{"formula": "triclinic Ge1 N8 Si2 Sn1 Zn4", "sg": "No. 1", "xc": "SCAN", "theoretical E_g [eV]": 2.24}
{"formula": "rhombohedral ordered Sn₀.₂₅Ge₀.₁₂₅Si₀.₆₂₅", "sg": "No. 160", "case": "+2% (100) biaxial strain, out-of-plane dimension fixed", "xc": "GFN1-xTB (tight binding)", "strain-induced change in total energy [meV/atom]": 9.564, "average in-plane stress (tensile positive) [GPa]": 2.959}
{"formula": "orthorhombic ordered Sn₀.₇₅Si₀.₂₅O₂", "sg": "No. 65", "case": "under uniaxial strain of +3% in the [001] direction, other dimensions fixed", "xc": "DFT (PBE)", "m_h* (harmonic average over directions) [m0]": 1.639, "strain-induced change in total energy [meV/atom]": 12.28, "σ_uniaxial (tensile > 0) [GPa]": 11.56}
{"formula": "SiO2", "sg": "Imma", "case": "+1.6% biaxial strain in the (100) plane, other dimensions held", "xc": "non-SCC DFTB (tight binding)", "min. optical phonon freq. at Γ (imag. as negative) [cm^-1]": 53.94}
{"formula": "PtNiGeSi", "sg": "Pm", "xc": "SevenNet-0 (machine-learned potential)", "remark": "without LO-TO splitting", "highest optical phonon frequency at Γ [cm^-1]": 349}
{"formula": "trigonal Co2 Ru1 Si6", "sg": "No. 164", "case": "uniaxial strain ε = -1.5% along [0001]", "xc": "DFT (PBEsol)", "lattice constant a [Å]": 3.791, "cell length c [Å]": 9.510, "density [g/cm3]": 5.435, "mean distance to the closest neighbouring atom [Å]": 2.282, "minimum distance from Ru to its nearest neighbors [Å]": 2.416, "maximum distance from Ru to its first-shell neighbors [Å]": 2.491}
{"formula": "BiRuLa2O6", "sg": "R3", "xc": "SevenNet-0 (machine-learned potential)", "remark": "without LO-TO splitting", "highest optical phonon frequency at Γ [cm^-1]": 470}
{"formula": "trigonal As1 In3 P2", "sg": "No. 156", "xc": "DFT (PBE)", "cell volume per atom [Å^3/atom]": 27.7}